DFT results

Q: What does HSE06 ΔSCF on r²SCAN+rVV10 geometries give for a surface O atom (bonded to Si, and to Al of the adsorbate; 0.4 Å below the adsorbate-free surface's top heavy atom) beside the adsorbed product of the step O-AlCl2* + NH3 → O-AlCl(NH2)* + HCl (earlier: AlCl3 monomer binds at O-H and loses Cl as HCl) on (101)-oriented α-cristobalite SiO2 with a single-silanol surface concentration of 4.9 × 10¹⁴ cm⁻² (surface coverage 0.61 nm⁻²) (remark: its lab check passed, but had no case like this; the product may have lower forms)?
A: The E_B(O 1s) (adsorbate-free surface E_vac = 0, calibrated to one experimental line) is 537.00 eV and the O 1s chemical shift referenced to the substrate's own O 1s line is -0.95 eV.

Q: What does r²SCAN ΔSCF on r²SCAN+rVV10 geometries give for a surface O atom (bonded to 2 Hf, and to Hf of the adsorbate; 0.7 Å below the adsorbate-free surface's top heavy atom; one of 2 alike) beside the adsorbed product of the step O-H* + O-HfI3* → (O)2HfI2* + HI (earlier: HfI4 binds at O-H and loses I as HI) on hydroxylated monoclinic HfO2(-111), with 2.3 terminal OH and 2.3 bridging OH per nm² (coverage 0.76 per nm²) (remark: its lab check passed, but had no case like this; the product may have lower forms)?
A: The E_B(O 1s) (adsorbate-free surface E_vac = 0, calibrated to one experimental line) is 535.20 eV, the O 1s chemical shift referenced to the substrate's own O 1s line is 0.00 eV, the initial-state contribution to the substrate-referenced oxygen 1s binding-energy shift is -0.06 eV and the screening component of the substrate-referenced oxygen 1s binding-energy shift is 0.06 eV.